Calculations on a single Ag adatom on W(110) under 1.5% of biaxial compression with r2SCAN+rVV10 yield a d_min(adatom–W) at the saddle point of the lowest-energy hopping path of 2.70 Å, a vertical distance above the clean surface's outermost atom at the saddle of the minimum-barrier hop of 2.32 Å, a net atomic charge from Bader analysis at the saddle of the easiest hop of -0.13 e and an absolute Hirshfeld spin moment of the adatom at the saddle point of the easiest hop of 0.00 μ_B.
Calculations on a single Re adatom on bare tetragonal W2N(001), of the β-Mo2N type with rev-vdW-DF2 (remark: functionals disagree on its spin; the surface is metastable, as it has a lower form) yield a d_min(adatom–W) at the saddle point of the lowest-energy hopping path of 2.35 Å, a vertical distance above the clean surface's outermost atom at the saddle of the minimum-barrier hop of 1.61 Å, a net atomic charge from Bader analysis at the saddle of the easiest hop of -0.26 e and an absolute Hirshfeld spin moment of the adatom at the saddle point of the easiest hop of 0.86 μ_B.